* Nb4Pt (C2/m): SevenNet-0 (machine-learned potential) (remark: without LO-TO splitting) ω_max(Γ) 170 cm-1
* MnW2Ti (F-43m): r2SCAN (remark: without LO-TO splitting) ω_max(Γ) 296 cm-1
* NiZrGeAs (P4/nmm): PBEsol (remark: without LO-TO splitting) ω_max(Γ) 267 cm-1
* InBi2S4I (C2/m): MACE-MPA-0 (machine-learned potential) (remark: without LO-TO splitting) ω_max(Γ) 283 cm-1
* FePt2Ni8 (C2/m): PBEsol (remark: without LO-TO splitting) ω_max(Γ) 272 cm-1
* Al4InAs3Sb2 (Cm): PET-OMat-S+D3(BJ) (machine-learned potential) (remark: without LO-TO splitting) ω_max(Γ) 356 cm-1
* In2PdLa3Mg3 (P-62m): MACE-MPA-0 (machine-learned potential) (remark: without LO-TO splitting) ω_max(Γ) 224 cm-1
* Mn2PbBr6 (C2/m): rVV10 (remark: without LO-TO splitting) ω_max(Γ) 185 cm-1